PBE run on epsilon-Ag3Sn (space group Pmmn) finished: electronic DOS in a window of about ±0.4 eV centered on the Fermi energy = 0.260 states/eV per atom
PBEsol run on ordered Ta1.5Nb0.5C (space group P2/m, monoclinic), boron at the carbon position (BC) (site 2 of 4), 12.5% B finished: electronic DOS in a window of about ±0.4 eV centered on the Fermi energy = 0.403 states/eV per atom
r2SCAN run on NiFe (space group Fmmm, orthorhombic), copper at the nickel position (CuNi) (next to 7 Fe and 5 Ni), 25% Cu finished: electronic DOS in a window of about ±0.4 eV centered on the Fermi energy = 0.657 states/eV per atom, spin polarization ratio near the Fermi energy = -57.93 %, net magnetic moment of the simulation cell (spin only) = 13.06 μB, maximum site-projected spin moment = 2.940 μB
MS2 run on NiAs-type AlAs (space group P63/mmc), neutral Al interstitial, 72-atom cell finished: electronic DOS in a window of about ±0.4 eV centered on the Fermi energy = 0.130 states/eV per atom
PBE run on Ti3SeS2 (space group P-6m2, hexagonal), vanadium at the titanium position (next to 3 S and 3 Se), 16.7% V finished: electronic DOS in a window of about ±0.4 eV centered on the Fermi energy = 0.512 states/eV per atom
r2SCAN run on bcc Fe (space group Im-3m, cubic) finished: electronic DOS in a window of about ±0.4 eV centered on the Fermi energy = 0.717 states/eV per atom, spin polarization ratio near the Fermi energy = -58.64 %, maximum site-projected spin moment = 2.665 μB [lab value: ordered moment = 2.2 μB (for Fe, polarized neutron diffraction)]
WC run on ScTaMo4 (space group F-43m, cubic) finished: electronic DOS in a window of about ±0.4 eV centered on the Fermi energy = 0.575 states/eV per atom
PBEsol run on YTh3 (space group Pm-3m, cubic) finished: electronic DOS in a window of about ±0.4 eV centered on the Fermi energy = 1.516 states/eV per atom, modulus of rigidity (Hill average) = 36.94 GPa, Hill-averaged Young's modulus = 90.96 GPa, Γ-point frequency of the computational cell's topmost phonon branch = 137.8 cm-1, longitudinal sound velocity vl (polycrystalline) = 3.144 km s⁻¹
LDA run on ordered W0.5Mo0.5PAs (space group Cm, monoclinic), tellurium at the arsenic position (TeAs) (5-fold site), 12.5% Te finished: electronic DOS in a window of about ±0.4 eV centered on the Fermi energy = 0.287 states/eV per atom
PBEsol run on TiTaO4 (space group Cmmm), neutral Ti vacancy, 24-atom cell (remark: doubtful) finished: electronic DOS in a window of about ±0.4 eV centered on the Fermi energy = 0.000 states/eV per atom
r2SCAN+rVV10 run on ordered In0.5Ga0.5As0.5Sb0.5 (space group R3m, rhombohedral), germanium at the gallium position (GeGa), 1 in 7 finished: electronic DOS in a window of about ±0.4 eV centered on the Fermi energy = 0.130 states/eV per atom
LDA run on TaW3CN3 (space group P4mm, tetragonal) finished: electronic DOS in a window of about ±0.4 eV centered on the Fermi energy = 0.397 states/eV per atom
TPSS run on Zr2AlC MAX phase (space group P63/mmc), S substituting for C, 1 in 8 finished: electronic DOS in a window of about ±0.4 eV centered on the Fermi energy = 0.398 states/eV per atom
PBE run on Co2ZrSi2 (space group Fmmm), neutral Co vacancy, under -1% of biaxial strain in the (110) plane (on the ordered crystal's own axes), 25-atom cell finished: electronic DOS in a window of about ±0.4 eV centered on the Fermi energy = 0.583 states/eV per atom
PBE+D3(BJ) run on Mg5Al3 (space group Amm2, orthorhombic), cadmium at the aluminum position (CdAl) (site 2 of 3), 1 in 24 finished: electronic DOS in a window of about ±0.4 eV centered on the Fermi energy = 0.407 states/eV per atom
PBE run on CSi5 (space group C2/m, monoclinic) finished: electronic DOS in a window of about ±0.4 eV centered on the Fermi energy = 0.077 states/eV per atom
PBE run on Mn3PdTe4 (space group C2/m, monoclinic), cadmium at the manganese position (CdMn) (next to 2 Mn and 6 Te), 1 in 12 finished: electronic DOS in a window of about ±0.4 eV centered on the Fermi energy = 0.506 states/eV per atom, spin polarization ratio near the Fermi energy = 11.98 %, net magnetic moment of the simulation cell (spin only) = 19.17 μB, maximum site-projected spin moment = 3.961 μB
PW91 run on Sn2GeSi (space group R3m), In substituting for Sn (next to 1 Si and 3 Sn), 1 in 14 finished: electronic DOS in a window of about ±0.4 eV centered on the Fermi energy = 0.224 states/eV per atom
PBEsol run on TiPt3Si4 (space group Pm, monoclinic), arsenic at the silicon position (AsSi) (site 1 of 4), 1 in 16 finished: electronic DOS in a window of about ±0.4 eV centered on the Fermi energy = 0.502 states/eV per atom
PBE+D3(BJ) run on ordered TiS0.5Se1.5 (space group P3m1, trigonal), neutral hydrogen interstitial (H_{i}), 24-atom cell finished: electronic DOS in a window of about ±0.4 eV centered on the Fermi energy = 0.341 states/eV per atom
PBEsol run on SrAl2Si2 (space group P-3m1, trigonal), indium at the silicon position (InSi), 1 in 12 finished: electronic DOS in a window of about ±0.4 eV centered on the Fermi energy = 0.221 states/eV per atom
r2SCAN+D3(BJ)-ATM run on ordered Hf0.5Zr0.5STe (space group P3m1, trigonal) finished: electronic DOS in a window of about ±0.4 eV centered on the Fermi energy = 0.124 states/eV per atom
PBEsol+SOC run on rhombohedral Cr2Se3, tin at the chromium position (SnCr) (site 1 of 3), 25% Sn finished: electronic DOS in a window of about ±0.4 eV centered on the Fermi energy = 0.320 states/eV per atom, net magnetic moment of the simulation cell (spin only) = 8.682 μB, maximum site-projected spin moment = 2.883 μB
PBEsol run on CSi2 (space group P-3m1, trigonal), tin at the carbon position (SnC), 1 in 8 finished: electronic DOS in a window of about ±0.4 eV centered on the Fermi energy = 0.188 states/eV per atom